DFT results

- gaseous YMe, name: methylyttrium: CCSD(T)//ωB97X-D3(BJ) (remark: not checked against measurements) vertical ionization potential 6.23 eV, first adiabatic ionization energy 6.22 eV
- gaseous Ga(vinyl), name: vinylgallium: B2GP-PLYP-D3(BJ)//ωB97X-D3(BJ) (remark: not checked against measurements) vertical ionization potential 8.04 eV, first adiabatic ionization energy 7.85 eV
- gaseous SiCl3(OH), name: trichloro(hydroxy)silane: PBE0-D3(BJ)//ωB97X-D3(BJ) (remark: not checked against measurements) vertical ionization potential 11.36 eV, first adiabatic ionization energy 11.00 eV, adiabatic electron affinity Eea 0.55 eV, vertical detachment energy of the anion 2.82 eV
- gaseous Zn(SH)2, name: bis(sulfanyl)zinc: r2SCAN-D4//ωB97X-D3(BJ) (remark: not checked against measurements) vertical ionization potential 9.32 eV, first adiabatic ionization energy 9.18 eV, adiabatic electron affinity Eea 0.76 eV, vertical detachment energy of the anion 1.88 eV
- gaseous W(CO)2(NH3), name: amminedicarbonyltungsten: CCSD(T)//ωB97X-D3(BJ) (remark: not checked against measurements) vertical ionization potential 6.69 eV, first adiabatic ionization energy 6.47 eV, EA_vert 0.92 eV, adiabatic electron affinity Eea 1.02 eV, vertical detachment energy of the anion 1.16 eV
- gaseous SiMe3(NH2), name: aminotrimethylsilane: PBE0-D3(BJ)//ωB97X-D3(BJ) (remark: not checked against measurements) vertical ionization potential 8.98 eV, first adiabatic ionization energy 8.55 eV
- gaseous Ni(C2H4)(CO)3, name: tricarbonyl(ethylene)nickel: r2SCAN-D4//ωB97X-D3(BJ) (remark: not checked against measurements; the double hybrid and the other functionals disagree) vertical ionization potential 8.31 eV, first adiabatic ionization energy 8.20 eV
- gaseous In(MeCp), name: (methylcyclopentadienyl)indium: PBE0-D3(BJ)//ωB97X-D3(BJ) (remark: not checked against measurements) vertical ionization potential 8.04 eV
- gaseous Au(PH3), name: (phosphine)gold: B2GP-PLYP-D3(BJ)//ωB97X-D3(BJ) (remark: not checked against measurements) vertical ionization potential 6.68 eV, first adiabatic ionization energy 6.51 eV, EA_vert 0.78 eV, adiabatic electron affinity Eea 1.49 eV, vertical detachment energy of the anion 2.23 eV
- gaseous W(CO)3, name: tricarbonyltungsten: PBE0-D3(BJ)//ωB97X-D3(BJ) (remark: not checked against measurements) vertical ionization potential 8.17 eV, first adiabatic ionization energy 8.10 eV, EA_vert 1.77 eV, adiabatic electron affinity Eea 1.84 eV, vertical detachment energy of the anion 1.89 eV
- gaseous SiF3(OAc), name: (acetato)trifluorosilane: B2GP-PLYP-D3(BJ)//ωB97X-D3(BJ) (remark: not checked against measurements) vertical ionization potential 11.46 eV, first adiabatic ionization energy 10.79 eV, adiabatic electron affinity Eea 0.27 eV, vertical detachment energy of the anion 2.34 eV
- gaseous GaCl2(OH2), name: aquadichlorogallium: CCSD(T)//ωB97X-D3(BJ) (remark: not checked against measurements) vertical ionization potential 8.55 eV, first adiabatic ionization energy 6.93 eV, EA_vert 1.84 eV, adiabatic electron affinity for forming the anion as weakly bound fragments 2.99 eV, vertical photodetachment energy of the anion (loosely associated fragments) 4.23 eV
- gaseous SiMe3(NCO), name: (isocyanato)trimethylsilane: CCSD(T)//ωB97X-D3(BJ) (remark: not checked against measurements) vertical ionization potential 10.47 eV, first adiabatic ionization energy 9.78 eV
- gaseous Ti(NEtMe)4, name: tetrakis(ethylmethylamido)titanium: ωB97M-V//ωB97X-D3(BJ) (remark: not checked against measurements) vertical ionization potential 7.33 eV, first adiabatic ionization energy 6.68 eV, adiabatic electron affinity Eea 0.60 eV, vertical detachment energy of the anion 1.13 eV
- gaseous AlCl2(NMe2), name: dichloro(dimethylamido)aluminium: PBE0-D3(BJ)//ωB97X-D3(BJ) vertical ionization potential 8.73 eV
- gaseous Re(OH)2, name: dihydroxorhenium: B2GP-PLYP-D3(BJ)//ωB97X-D3(BJ) (remark: not checked against measurements; includes a large, rough spin-orbit shift; a ground state's spin is unsure) vertical ionization potential 8.28 eV, adiabatic electron affinity Eea 0.89 eV
- gaseous Pd(CO)3, name: tricarbonylpalladium: ωB97M-V//ωB97X-D3(BJ) (remark: not checked against measurements) vertical ionization potential 9.05 eV, first adiabatic ionization energy 8.14 eV, EA_vert 0.49 eV, adiabatic electron affinity Eea 0.60 eV, vertical detachment energy of the anion 0.77 eV
- gaseous ClF3, name: chlorine trifluoride: CCSD(T)//ωB97X-D3(BJ) (remark: not checked against measurements) vertical ionization potential 12.82 eV, first adiabatic ionization energy 12.50 eV, EA_vert 1.08 eV, adiabatic electron affinity Eea 3.39 eV, vertical detachment energy of the anion 5.28 eV
- gaseous HSCH2CH2SH, name: 1,2-ethanedithiol: PBE0-D3(BJ)//ωB97X-D3(BJ) vertical ionization potential 8.95 eV, first adiabatic ionization energy 8.32 eV
- gaseous WCp(CO)2(NO), name: dicarbonyl(cyclopentadienyl)(nitrosyl)tungsten: PBE0-D3(BJ)//ωB97X-D3(BJ) (remark: not checked against measurements) vertical ionization potential 7.79 eV, first adiabatic ionization energy 7.64 eV, EA_vert 0.29 eV, adiabatic electron affinity Eea 0.82 eV, vertical detachment energy of the anion 1.49 eV
- gaseous Co2(CO)8, name: dicobalt octacarbonyl: B2GP-PLYP-D3(BJ)//ωB97X-D3(BJ) (remark: the double hybrid and the other functionals disagree; spin-contaminated) vertical ionization potential 9.72 eV
- gaseous Co(SiCl3)(CO), name: carbonyl(trichlorosilyl)cobalt: ωB97M-V//ωB97X-D3(BJ) (remark: not checked against measurements; spin-contaminated) vertical ionization potential 9.10 eV, EA_vert 1.57 eV
- gaseous GaH2Et, name: ethyldihydridogallium: PBE0-D3(BJ)//ωB97X-D3(BJ) vertical ionization potential 9.60 eV
- gaseous IrOF, name: fluorooxoiridium: ωB97M-V//ωB97X-D3(BJ) (remark: not checked against measurements) vertical ionization potential 10.60 eV, first adiabatic ionization energy 10.57 eV, EA_vert 2.15 eV, adiabatic electron affinity Eea 2.49 eV
- gaseous TaCl3Br, name: bromotrichlorotantalum: r2SCAN-D4//ωB97X-D3(BJ) (remark: not checked against measurements) vertical ionization potential 7.35 eV, first adiabatic ionization energy 6.95 eV, EA_vert 1.55 eV
- gaseous HiPr-fmd, name: N,N'-diisopropylformamidine: ωB97M-V//ωB97X-D3(BJ) vertical ionization potential 8.18 eV, first adiabatic ionization energy 7.87 eV
- gaseous Ga(NMe2)2, name: bis(dimethylamido)gallium: r2SCAN-D4//ωB97X-D3(BJ) (remark: not checked against measurements) vertical ionization potential 6.90 eV, first adiabatic ionization energy 6.33 eV, EA_vert 1.01 eV, adiabatic electron affinity Eea 1.56 eV, vertical detachment energy of the anion 1.74 eV
- gaseous SeCl(OEt), name: chloro(ethoxo)selenium: PBE0-D3(BJ)//ωB97X-D3(BJ) (remark: not checked against measurements) vertical ionization potential 8.78 eV, first adiabatic ionization energy 8.45 eV, EA_vert 0.18 eV, adiabatic electron affinity Eea 1.71 eV, vertical detachment energy of the anion 3.33 eV
- gaseous SbOF2, name: difluorooxoantimony: PBE0-D3(BJ)//ωB97X-D3(BJ) (remark: not checked against measurements) vertical ionization potential 11.51 eV, EA_vert 3.31 eV, adiabatic electron affinity Eea 3.72 eV, vertical detachment energy of the anion 4.03 eV
- gaseous TiMeCl3, name: trichloro(methyl)titanium: CCSD(T)//ωB97X-D3(BJ) (remark: not checked against measurements) vertical ionization potential 10.77 eV, first adiabatic ionization energy 9.88 eV, EA_vert 1.66 eV, adiabatic electron affinity Eea 2.17 eV, vertical detachment energy of the anion 2.61 eV
- gaseous Ta(tBu)F4, name: (tert-butyl)tetrafluorotantalum: ωB97M-V//ωB97X-D3(BJ) (remark: not checked against measurements) vertical ionization potential 10.19 eV, first adiabatic ionization energy 8.72 eV, EA_vert 0.45 eV, adiabatic electron affinity Eea 1.04 eV, vertical detachment energy of the anion 1.94 eV
- gaseous N2H, name: diazenyl radical: CCSD(T)//ωB97X-D3(BJ) (remark: not checked against measurements; the neutral has a lower form) vertical ionization potential 9.13 eV, adiabatic electron affinity for forming the anion as weakly bound fragments 1.17 eV